DFT results

Within transition-state theory on r2SCAN+rVV10, (1-ethyl-1,4-cyclohexadiene)(ethylbenzene)ruthenium adsorbed on a full inhibitor layer of aniline (bound by aniline → C6H6N* + ½ H2; 5.4 per nm²), less one molecule per cell, on pristine Cu(111) (1.48 nm² of surface per supercell) (remark: not checked against measurements; with estimated vibrations) is found to have a log10 of the rate constant for non-dissociative desorption in s⁻¹ at 150 °C of 12.0.
Within transition-state theory on r2SCAN+rVV10, tricarbonyl(trimethylenemethane)ruthenium adsorbed on a full inhibitor layer of ethanol (bound by EtOH → C2H5O* + ½ H2; 5.9 per nm²), less one molecule per cell, on pristine Mo(110) (1.54 nm² of surface per supercell) (remark: not checked against measurements; it binds more strongly between the inhibitors; the reference layer relaxed to a lower form; with estimated vibrations) is found to have a log10 of the rate constant for non-dissociative desorption in s⁻¹ at 150 °C of 12.8.
Diethylzinc adsorbed on a full inhibitor layer of aniline (bound by aniline → C6H6N* + ½ H2; 4.5 per nm²) on pristine (100) surface of TiN (1.78 nm² of surface per supercell) was studied in transition-state theory on optB88-vdW//r2SCAN+rVV10 (remark: not checked against measurements; with estimated vibrations), where its log10 of the rate constant for non-dissociative desorption in s⁻¹ at 150 °C equals 11.6 and its log10 of the rate constant for non-dissociative desorption in s⁻¹ at 250 °C equals 12.7.
Within transition-state theory on optB88-vdW//r2SCAN+rVV10, HfCl4 adsorbed on a full inhibitor layer of butyltrihydroxysilane (bound by Si(nBu)(OH)3 → SiC4H11O3* + ½ H2; 5.1 per nm²), less one molecule per cell, on bare Ru(0001) (1.57 nm² cell) (remark: not checked against measurements; it binds more strongly between the inhibitors; the reference layer relaxed to a lower form; with estimated vibrations) is found to have a log10 of the rate constant for non-dissociative desorption in s⁻¹ at 150 °C of 10.9, a log10 of the rate constant for non-dissociative desorption in s⁻¹ at 250 °C of 12.0 and a log10 of the rate constant for non-dissociative desorption in s⁻¹ at 350 °C of 12.7.
Within transition-state theory on optB88-vdW//r2SCAN+rVV10, HfCl4 adsorbed on a full inhibitor layer of pinacolborane (bound by HBpin → BC6H12O2* + ½ H2; 2.7 per nm²) on pristine W(110) (1.48 nm² of surface per supercell) (remark: not checked against measurements; it binds more strongly between the inhibitors; rates may be too high at low temperature; with estimated vibrations) is found to have a log10 of the rate constant for non-dissociative desorption in s⁻¹ at 150 °C of 10.9, a log10 of the rate constant for non-dissociative desorption in s⁻¹ at 250 °C of 12.0 and a log10 of the rate constant for non-dissociative desorption in s⁻¹ at 350 °C of 12.7.
H2 adsorbed on AlN(0001), with NH2 on three in four of the top Al atoms and NH3 on the rest, carrying the product of Ru(chd)(CO)3 → Ru(chd)(CO)2* + CO (1.00 nm² of surface per supercell) was studied in transition-state theory on rev-vdW-DF2//r2SCAN+rVV10 (remark: not checked against measurements; the polar slab has an unscreened field), where its log10 of the rate constant for non-dissociative desorption in s⁻¹ at 150 °C equals 12.8.
Tricarbonyl(trimethylenemethane)ruthenium adsorbed on Si(100)-2×1:Cl, with a single Cl on every dimer atom (1.18 nm² of surface per supercell) was studied in transition-state theory on optB88-vdW//r2SCAN+rVV10 (remark: not checked against measurements), where its log10 of the rate constant for non-dissociative desorption in s⁻¹ at 150 °C equals 12.4.
Within transition-state theory on HSE06-D3(BJ)//r2SCAN+rVV10, isopropoxodimethylaluminium adsorbed on a full inhibitor layer of (dimethylamino)trimethylsilane (bound by SiMe3(NMe2) + H* → SiC3H9* + C2H7N; 2.7 per nm²) on OH-terminated amorphous Al2O3 (7.2 OH nm⁻²) (1.11 nm² of surface per supercell) (remark: not checked against measurements; one patch of a glass that a learned potential made; the slab has a lower form; with estimated vibrations) is found to have a log10 of the rate constant for non-dissociative desorption in s⁻¹ at 150 °C of 6.7, a log10 of the rate constant for non-dissociative desorption in s⁻¹ at 250 °C of 9.6 and a log10 of the rate constant for non-dissociative desorption in s⁻¹ at 350 °C of 11.5.
H2 adsorbed on a full inhibitor layer of bis(dimethylamino)dimethylsilane (bound by SiMe2(NMe2)2 + H* → SiC4H12N* + C2H7N; 1.9 per nm²) on disordered RuO2 layer on Ru(0001), with 3.8 OH per nm² (a model of ruthenium's native oxide) (1.57 nm² cell) was studied in transition-state theory on optB88-vdW//r2SCAN+rVV10 (remark: r2SCAN+rVV10 missed its lab check on layers' densities and losses; its electronic state is in doubt; one patch of a glass that a learned potential made; the reference surface relaxed to a lower form), where its log10 of the rate constant for non-dissociative desorption in s⁻¹ at 350 °C equals 13.1 and its log10 of the rate constant for non-dissociative desorption in s⁻¹ at 450 °C equals 13.0.
H2 adsorbed on amorphous HfO2 with 6.7 OH per nm², carrying the product of O-H* + MoOF4 → O-MoOF3* + HF (1.19 nm² cell) was studied in transition-state theory on optB88-vdW//r2SCAN+rVV10 (remark: not checked against measurements; one patch of a glass that a learned potential made; the precursor's own reaction is doubtful), where its log10 of the rate constant for non-dissociative desorption in s⁻¹ at 150 °C equals 12.9, its log10 of the rate constant for non-dissociative desorption in s⁻¹ at 250 °C equals 12.9, its log10 of the rate constant for non-dissociative desorption in s⁻¹ at 350 °C equals 12.9 and its log10 of the rate constant for non-dissociative desorption in s⁻¹ at 450 °C equals 12.9.
Within transition-state theory on optB88-vdW//r2SCAN+rVV10, MoF6 adsorbed on (0001)-oriented 4H-SiC whose topmost Si atoms each carry one chemisorbed H (0.98 nm² of surface per supercell) (remark: not checked against measurements; an electron probably moves on adsorption; on the hexagonally stacked one of this polytype's two terraces) is found to have a log10 of the rate constant for non-dissociative desorption in s⁻¹ at 150 °C of 12.8.
Within transition-state theory on rev-vdW-DF2//r2SCAN+rVV10, H2 adsorbed on O-MoOF3*-bearing amorphous Ta2O5 surface with 4.7 OH per nm², made by O-H* + MoOF4 → O-MoOF3* + HF (1.27 nm² of surface per supercell) (remark: not checked against measurements; one patch of a glass that a learned potential made; the precursor's own reaction is doubtful; the slab has a lower form) is found to have a log10 of the rate constant for non-dissociative desorption in s⁻¹ at 150 °C of 12.4, a log10 of the rate constant for non-dissociative desorption in s⁻¹ at 250 °C of 12.4, a log10 of the rate constant for non-dissociative desorption in s⁻¹ at 350 °C of 12.3 and a log10 of the rate constant for non-dissociative desorption in s⁻¹ at 450 °C of 12.3.
H2 adsorbed on wurtzite CoO(0001) with 5.7 bridging OH per nm² (a model of cobalt's native oxide), carrying the product of O-H* + Mo(NMe2)4 → O-Mo(NMe2)3* + HNMe2 (1.40 nm² of surface per supercell) was studied in transition-state theory on HSE06-D3(BJ)//r2SCAN+rVV10 (remark: not checked against measurements; the precursor's own reaction is doubtful; the reference surface relaxed to a lower form), where its log10 of the rate constant for non-dissociative desorption in s⁻¹ at 150 °C equals 12.9, its log10 of the rate constant for non-dissociative desorption in s⁻¹ at 250 °C equals 13.0, its log10 of the rate constant for non-dissociative desorption in s⁻¹ at 350 °C equals 13.0 and its log10 of the rate constant for non-dissociative desorption in s⁻¹ at 450 °C equals 13.1.
Tetrakis(dimethylamido)molybdenum adsorbed on a full inhibitor layer of bis(dimethylamino)dimethylsilane (bound by SiMe2(NMe2)2 + H* → SiC4H12N* + C2H7N; 2.1 per nm²) on amorphous SiO2 with 4.1 OH per nm² (1.45 nm² cell) was studied in transition-state theory on r2SCAN+rVV10 (remark: not checked against measurements; one patch of a glass that a learned potential made; the slab has a lower form; with estimated vibrations), where its log10 of the rate constant for non-dissociative desorption in s⁻¹ at 150 °C equals 12.2.
HfCl4 adsorbed on a full inhibitor layer of aniline (bound by aniline → aniline*; 1.8 per nm²) on bare Pt(111) (1.67 nm² cell) was studied in transition-state theory on optB88-vdW//r2SCAN+rVV10 (remark: not checked against measurements; it binds more strongly between the inhibitors; rates may be too high at low temperature; with estimated vibrations), where its log10 of the rate constant for non-dissociative desorption in s⁻¹ at 150 °C equals 2.5, its log10 of the rate constant for non-dissociative desorption in s⁻¹ at 250 °C equals 5.3 and its log10 of the rate constant for non-dissociative desorption in s⁻¹ at 350 °C equals 7.2.
Within transition-state theory on HSE06-D3(BJ)//r2SCAN+rVV10, bis(ethylcyclopentadienyl)ruthenium adsorbed on a full inhibitor layer of octylphosphonic acid (bound by OctPO3H2 + NH2* → PC8H18O3* + NH3; 4.3 per nm²) on a-Si3N4 with an areal density of 4.3 per nm² for NH2 and 4.3 per nm² for NH (1.16 nm² of surface per supercell) (remark: not checked against measurements; one patch of a glass that a learned potential made; the slab has a lower form; with estimated vibrations) is found to have a log10 of the rate constant for non-dissociative desorption in s⁻¹ at 150 °C of 12.4.